Calculated properties

Compound  Space group  Case  Functional  Remark  Result
Al2 In1 N6 Sc3  Cm, #8  +1.5% biaxial strain in the (001) plane, other dimensions held  DFT (LDA)  -  electron effective mass 0.49 m_e
cadmium(II) chloride  -  ultrathin sheet, +1.6% biaxial strain in its plane  DFT (LDA)  -  theoretical Eg^dir 3.922 eV
Sn2CGe  R3m  -  PBE+D3  -  mean density of states in a window of roughly ±0.2 eV centred on EF 0.340 states/eV per atom; mean Fermi velocity ⟨vF⟩ 9.186 10⁵ m/s
Fe3 Ni2  Fmmm, #69  -  EAM (force field)  without LO-TO splitting  highest Γ-point phonon frequency 370 1/cm
Nb1 W1  Cmmm, #65  -  DFT-PBEsol  -  mean atomic volume 16.4 Å3/atom
Na2 O1 Sb2 Ti2  I4/mmm, #139  +1.2% biaxial strain in the (001) plane  DFT-PBEsol  -  mean density of states in a window of roughly ±0.2 eV centred on EF 0.593 states/eV per atom; spin polarisation of the electronic states near the Fermi level -5.89 %; largest atomic spin magnetic moment 0.085 μB
HfTi7Si8  Cm  -0.8% uniaxial strain along [010]  DFT-r2SCAN  -  mean atomic volume 15.0 Å3/atom
GaAl4P5  Imm2  -  DFT-PBEsol  -  mean atomic volume 20.4 Å3/atom
Ta5NbN6  P-6  -  DFT-PBEsol  -  lattice constant a 5.186 Å; lattice parameter c 5.794 Å; calculated density 13.31 g/cm³; mean nearest-neighbour (NN) spacing 2.076 Å; d_min(N–first shell) 2.037 Å; longest N bond length in the first coordination shell 2.163 Å
Br1 Cd1 S2 Sb1  C2/m, #12  -1.5% uniaxial strain along [100]  DFT-PBEsol  without LO-TO splitting  highest Γ-point phonon frequency 308 1/cm
Mn2FeSb  F-43m  -  DFT-PBEsol  doubtful  elastic tensor component C11 264.3 GPa; elastic tensor component C12 156.0 GPa; elastic tensor component C44 124.1 GPa; ν (Hill average) 0.299; speed of sound (longitudinal, polycrystalline) 5.767 km/s; vt (polycrystal) 3.086 km/s
Mo2 S1 Te3  P3m1, #156  +1% biaxial strain in the (0001) plane  DFT (LDA)  doubtful: the gap is so narrow that the bands may be crossed or inverted  theoretical energy band gap 0.06 eV